Formula & Symmetry & Functional & Remark & Energy by which FM order is favored over the best competing order [meV per magnetic atom] \\
\hline
Sm$_2$NiGeRu$_2$O$_{12}$ & P312 & r2SCAN+rVV10 & 4f moments left out & -16 \\
Hg$_2$MnF$_6$ & P$\bar{1}$ & r2SCAN+U+rVV10 & - & -1 \\
CeCu2O4 & I41/a & r2SCAN+U & - & -10 \\
Ni2ScNbO6 & P-1 & r2SCAN+U & - & -86 \\
ZnWO3 & Fddd & r2SCAN+U & - & -224 \\
Hf2Zr2Mn6InGa & P-3m1 & r²SCAN & - & -26 \\
CuCrF$_8$ & Cmcm & r2SCAN+U+rVV10 & the magnetic order is undecided & -71 \\
MnFeF$_5$ & C2/c & r2SCAN+U & - & -86.5 \\
BeV$_4$O$_9$ & P4/n & r2SCAN+U & - & -34 \\
BaCoRuO$_5$ & P4$_2$/mmc & r²SCAN & - & -157 \\
Cu2MnHfS4 & Pc & r2SCAN+rVV10 & - & -29 \\
Hf2Ti5 & R-3m & r²SCAN & - & -12 \\
YFeC & Pnma & r²SCAN & the magnetic order is undecided & -2 \\
HgMnS$_2$ & R3m & r²SCAN & - & -81 \\
Co$_6$NiPt & Fm$\bar{3}$m & r²SCAN & - & 134 \\
Mn$_2$MoO$_6$ & P4$_2$/mnm & r2SCAN+U & - & -6 \\
SrCuO$_2$ & P6/mmm & r2SCAN+U & the magnetic order is undecided & -99 \\
Cu$_3$PdO$_4$ & Fmmm & r2SCAN+U & - & -24 \\
La$_2$Co$_2$S$_5$ & Pnma & r2SCAN+rVV10 & - & -44 \\
ScRuMoO$_6$ & P$\bar{4}$2$_1$m & r²SCAN & - & -16 \\
Co$_4$Ni$_8$Zn$_3$Ga & Pm$\bar{3}$m & r²SCAN & - & 5 \\
Fe$_3$O$_4$ & P2$_1$/m & r2SCAN+U & - & -171 \\
Ti$_5$Cu$_8$Ga$_3$ & Pm$\bar{3}$m & r²SCAN & - & 24 \\
Mn$_4$GaGe$_3$ & R3 & r²SCAN & - & -14 \\
InMo(BO$_3$)$_2$ & C2/c & r²SCAN & - & -15 \\
LiMnFeO$_3$ & Cm & r2SCAN+U & - & -247 \\
Co$_5$TeO$_7$ & P2$_1$ & r2SCAN+U+rVV10 & - & -80.4 \\
NiPd$_{11}$Tl$_4$H$_3$ & Pmmm & r²SCAN & the magnetic order is undecided & 1 \\
Fe$_3$MoO$_6$ & R$\bar{3}$ & r2SCAN+U & - & -266 \\
Mn$_2$Pd$_3$S$_6$ & R$\bar{3}$m & r²SCAN & - & 127 \\
TiP$_3$N$_6$ & C2/c & r2SCAN+rVV10 & the magnetic order is undecided & 2 \\
Ta$_2$Se$_5$ & C2/m & r2SCAN+rVV10 & the magnetic order is undecided & 0.0 \\